DFT results

compound  case  method  remark  result
model SiOCH: methylated a-SiO₂, 2.8 Si-CH₃ nm⁻², 1.4 OH nm⁻²  reaction O-H* + SiH(NMe2)3 → O-SiH(NMe2)2* + HNMe2 (SiH(NMe2)3 = tris(dimethylamino)silane) at a full inhibitor layer of (dimethylamino)trimethylsilane (bound by SiMe3(NMe2) + H* → SiC3H9* + C2H7N; 0.7 per nm²), lateral cell area: 1.45 nm²  r2SCAN+rVV10  one patch of a glass that a learned potential made; the slab may have a lower form  d(H–N) of the reacting pair at the TS 1.02 Å; d(Si–O) of the reacting pair at the TS 2.26 Å; d(O–H) of the reacting pair at the TS 1.94 Å; d(Si–N) of the reacting pair at the TS 1.92 Å
amorphous HfO₂ surface bearing 6.7 OH groups per nm²  reaction O-H* + Hf(NMe2)4 → O-Hf(NMe2)3* + HNMe2 (Hf(NMe2)4 = tetrakis(dimethylamido)hafnium) at a full inhibitor layer of butyltrihydroxysilane (bound by Si(nBu)(OH)3 + OH* → SiC4H11O3* + H2O; 4.2 per nm²), less one molecule per cell,, lateral cell area: 1.19 nm²  r2SCAN+rVV10  one patch of a glass that a learned potential made; the inhibitors move aside, over an unknown barrier; the reference layer relaxed to a lower form  d(H–N) of the reacting pair at the TS 1.31 Å; d(Hf–O) of the reacting pair at the TS 2.50 Å; d(O–H) of the reacting pair at the TS 1.21 Å; d(Hf–N) of the reacting pair at the TS 2.20 Å
amorphous Si3N4 with 4.3 NH2 and 4.3 NH per nm²  reaction N-H* + Hf(NMe2)4 → N-Hf(NMe2)3* + HNMe2 (Hf(NMe2)4 = tetrakis(dimethylamido)hafnium) at a full inhibitor layer of phenol (bound by phenol → C6H5O* + H*; 1.7 per nm²), 1.16 nm² cell  r2SCAN+rVV10  one patch of a glass that a learned potential made; the slab has a lower form  TS H···N distance, shorter reacting contact 1.26 Å; max of the two reacting H-N distances at the TS 1.36 Å; TS Hf···N distance, shorter reacting contact 2.23 Å; max of the two reacting Hf-N distances at the TS 2.37 Å